compound; case; theory; remark; Bader atomic charge Q of the attacked aluminum centre [e]; Bader charge of the leaving oxygen [e]; q_Bader(O of the molecule) [e]; net Bader charge on the transferring H [e]
non-crystalline Al2O3; reaction Al-O + H2O → Al-OH + H-O of one molecule with one Al-O bond, at one 1.83 Å bond picked for a low transition state and for a low product, with the attacked Al bonded to 5 O, and the leaving O to 3 Al at angles of 118° and 148° to the bond, at the transition state; r2SCAN+rVV10; "a learned potential made the glass; other bonds change too"; 2.52; -1.63; -1.40; 0.69